First-principles data

According to HSE06@PBE, GeC (germanium carbide) (P63mc) (using the SiC cell parameters) has a computed smallest direct gap of 4.939 eV. According to LDA, ZrSn4S8Se2 (P3m1) has a computed smallest direct gap of 0.973 eV. According to HSE06@PBE, HfSiC2 (R3m) (at 3 GPa) has a computed smallest direct gap of 2.107 eV. At the HSE06 level, a nanosheet of InSbSe2Te shows a computed smallest direct gap of 1.544 eV. According to HSE06@PBE, beta-lead difluoride has a computed smallest direct gap of 5.892 eV. Experimentally, it has a band gap of 5.0 eV (CaF2 type, approximate). At the PW91 level, YGaAl2N4 (yttrium gallium aluminum nitride) (P-42m) shows a computed smallest direct gap of 2.574 eV. At the HSE06@PBE level, RbGaO2 (rubidium gallium oxide) (Fd-3m) shows a computed smallest direct gap of 4.297 eV. According to PBE0@PBE, GeSiO4 (Cmmm) (ε_biax = -0.75% in the (001) plane) has a computed smallest direct gap of 5.381 eV.